Calculated properties

[r2SCAN-L] MgAg2GaF7 weberite, chlorine dopant on a fluorine site (next to 1 Ga), 1 in 28 (remark: doubtful: it includes the strain energy of another functional's geometry): substitution energy = 1.68 eV
[DFT (PBEsol)] Sr9YAg4Zn2 intermetallic (Cm), middle pair (remark: doubtful: the cell, or its vacuum, may be too small for this result): binding energy Eb of the defect pair (negative for attraction) = 0.077 eV
[r2SCAN meta-GGA] Ba3CaAu intermetallic (R-3m), sodium dopant on a calcium site, 1 in 7: density of electronic states g(E) within roughly 0.4 eV on either side of the Fermi level = 1.231 states/eV per atom
[DFT (PBEsol)] Ti2In5 intermetallic (P4/mbm): density of electronic states g(E) within roughly 0.4 eV on either side of the Fermi level = 0.672 states/eV per atom
[PBEsol+D3(BJ)-ATM] potassium sodium phosphide (KNa2P) (Pmmn), (010) slab, 9.6 Å film: ionization potential = 2.63 eV
[r2SCAN meta-GGA] TaVAl6 intermetallic (P4/mmm), germanium dopant on an aluminum site (next to 8 Al and 4 V), 16.7% Ge: density of electronic states g(E) within roughly 0.4 eV on either side of the Fermi level = 0.426 states/eV per atom
[MACE-MPA-0 (machine-learned potential)] hexagonal InGaO3 (P63/mmc), Y substituting for In, 1 in 6: substitution energy = -4.81 eV
[r2SCAN+SOC] tungsten indium oxide (WInO4) (Cmmm), neutral indium antisite on the tungsten site, 24-atom cell (remark: doubtful: the average over energy may be far from the value at the Fermi level itself, and can even change the other way): density of electronic states g(E) within roughly 0.4 eV on either side of the Fermi level = 0.184 states/eV per atom
[r2SCAN+SOC] cobalt zinc germanide (Co2ZnGe) (P4/mmm), (110) slab, 4.0 Å film: vacuum work function = 4.60 eV
[HSEsol] potassium scandium ruthenium oxide (KScRu2O6) (Imm2): calculated band gap = 0.00 eV
[PBE0] strontium magnesium hydride (Sr2MgH6) (P-3m1): onset of the high-absorption region (α ≥ 10/μm) = 5.219 eV, optical reflectivity at a wavelength of 589 nm = 11.09 %, n at 589 nm = 1.999, extinction coefficient k at 589 nm = 0.000, n at 193 nm = 2.713, extinction coefficient k at 193 nm = 1.208
[MACE-MPA-0+D3(BJ) (machine-learned potential)] ZnAl4As4Se (R3m): stiffness matrix element C44 = 29.35 GPa, VRH Poisson's ratio = 0.321, polycrystalline P-wave velocity = 5.655 km s⁻¹, polycrystalline transverse sound velocity = 2.902 km s⁻¹, θD^el = 341.6 K
[r2SCAN meta-GGA] CrIrCo2 intermetallic (Cmcm), (110) slab, 8.8 Å film (remark: doubtful): surface energy = 3.03 J/m2
[HISS] In2Ga6Se7S (Cm), sheet, 1 layer: calculated smallest direct gap = 3.085 eV
[DFT (PBEsol)] chromium phosphide (CrP) (I41md), (100) slab, 9.0 Å film (remark: doubtful): average distance from each atom to its closest neighbor = 2.285 angstrom, vertical distance between the film's topmost and bottommost nuclei = 7.775 angstrom, minimum atomic pair distance r_min = 2.252 angstrom
[r2SCAN meta-GGA] TiRhCuSn (F-43m), Hf substituting for Ti, 1 in 8: lattice constant a = 6.281 angstrom, mean distance between the dopant and its 8 nearest neighbours = 2.770 angstrom, change in cell volume per atom = 0.979 %
[r2SCAN meta-GGA] Ca2Zn7Ga (P-4m2), neutral Zn vacancy (site 1 of 5), 30-atom cell, from the pure elements: ΔEf = 0.93 eV
[DFT (PBEsol)] indium scandium nitride (InScN2) (Pmc21), (010) slab, 6.1 Å film: ionization potential = 5.32 eV
[vdW-DF2] cesium lanthanum indium bromide (CsLaIn2Br6) (R3), neutral cesium vacancy, 40-atom cell: calculated width of the largest electronic gap close to EF = 1.815 eV, calculated E_LUMO − E_HOMO = 0.000 eV
[DFT-LDA] magnesium cadmium selenide (MgCd4Se5) (I-4), bromine dopant on a selenium site (next to 4 Cd), 1 in 15: calculated width of the largest electronic gap close to EF = 0.718 eV, calculated E_LUMO − E_HOMO = 0.000 eV
[DFT (PBEsol)] FePt3Cu2 intermetallic (Cmmm), (010) slab, 17.5 Å film: density of electronic states g(E) within roughly 0.2 eV on either side of the Fermi level = 0.681 states/eV per atom, spin polarization ratio near the Fermi energy = -37.36 %, max. atomic spin moment ms = 3.320 μ_B
[HSE12] copper zinc fluoride (CuZnF5) (C2/c) (remark: not the ground state): calculated width of the largest electronic gap close to EF = 3.489 eV, calculated E_LUMO − E_HOMO = 2.988 eV, max. atomic spin moment ms = 1.374 μ_B
[r2SCAN+SOC] PdAu4In (C2/m), (100) surface, 8.7 Å film (remark: doubtful: it includes the strain energy of another functional's geometry): surface energy = 1.08 J/m2
[DFT (PBEsol)] magnesium zinc oxide (Mg2ZnO3) (P-3m1), neutral zinc vacancy, 24-atom cell: total spin magnetic moment of the cell = 2 μ_B, max. atomic spin moment ms = 0.201 μ_B
[r2SCAN+rVV10] lanthanum manganese gallium sulfide (La3MnGaS7) (P63), neutral interstitial hydrogen atom, 24-atom cell (remark: not the ground state): total spin magnetic moment of the cell = 9 μ_B, max. atomic spin moment ms = 4.196 μ_B
[DFT (PBEsol)] In3Ga2Al2As7 (P1), neutral As-on-Al antisite (site 1 of 2), 28-atom cell, from the pure elements: ΔEf = 2.14 eV
[DFT (PBEsol)] GeTiTe3, phosphorus dopant on a tellurium site in a sheet, 1 in 24 (remark: doubtful: a missing or small moment may come from starting with too little spin, or none): substitution energy = 0.22 eV
[r2SCAN+D3(BJ)-ATM] Cd2Zn2S3Se (R3m), Au substituting for Cd (site 1 of 4), 1 in 12 (remark: doubtful: the moment doesn't fit the electron count, so bands are partly filled on this k-mesh): total spin magnetic moment of the cell = 0.556 μ_B, max. atomic spin moment ms = 0.106 μ_B
[r2SCAN meta-GGA] Y3ZnN (Cmcm), (100) surface, 7.0 Å film: vacuum work function = 2.53 eV
[DFT (PBEsol)] Fe5Pt2PdNi2 intermetallic (Pmmm): polycrystalline P-wave velocity = 5.371 km s⁻¹, polycrystalline transverse sound velocity = 2.837 km s⁻¹, θD^el = 407.7 K
[DFT (PBEsol)] Ti2Ru2NiAl intermetallic (P3m1), neutral ruthenium vacancy (next to 3 Al, 3 Ni, 3 Ru and 5 Ti), 36-atom cell: density of electronic states g(E) within roughly 0.4 eV on either side of the Fermi level = 0.683 states/eV per atom
[r2SCAN meta-GGA] hafnium silicide (HfSi2) (C2/c), palladium dopant on a silicon site (next to 4 Hf and 4 Si), 1 in 20: substitution energy = -0.52 eV